Simulation summary

r2SCAN+D3(BJ) predicts that WSSe (Cm) has an average distance from the W site to its 6 nearest neighbors of 2.468 Å.
r2SCAN+rVV10 predicts that W₂Sn₃Se₁₀ (C2/m) has an average distance from the W site to its 6 nearest neighbors of 2.552 Å.
r2SCAN+rVV10 predicts that HfWSe₄ (P2/m) has an average distance from the W site to its 6 nearest neighbors of 2.569 Å.
rev-vdW-DF2 predicts that WMnSe₄ (C2/m) has an average distance from the W site to its 6 nearest neighbors of 2.541 Å.
DFT-PBEsol predicts that HfW₂N₃ (P2₁/m) has an average distance from the W site to its 6 nearest neighbors of 2.194 Å.
DFT-r2SCAN predicts that MoWFe₂As₄ (Pm) has an average distance from the W site to its 6 nearest neighbors of 2.556 Å.
DFT-r2SCAN gives WPt₂S₄Te₂ (C2/m) an average distance from the W site to its 6 nearest neighbors of 2.631 Å.
DFT-r2SCAN gives Mo₄CrW₅Co₂ (C2/m) an average distance from the W site to its 6 nearest neighbors of 2.516 Å.
DFT-PBEsol gives SnWS₄ (Pmma) an average distance from the W site to its 6 nearest neighbors of 2.393 Å.
DFT-r2SCAN predicts that Sc₃WN₄ (P2/c) has an average distance from the W site to its 6 nearest neighbors of 2.202 Å.